Calculated properties

amorphous InGaZnO4, In atom (bonded to 6 O at 2.06 to 2.54 Å), defect-free, quenched sample 2; r2SCAN with semicore states (remark: such values missed their lab check, which had only other elements; a learned potential made the glass); ¹¹⁵In quadrupolar coupling constant C_Q -320 MHz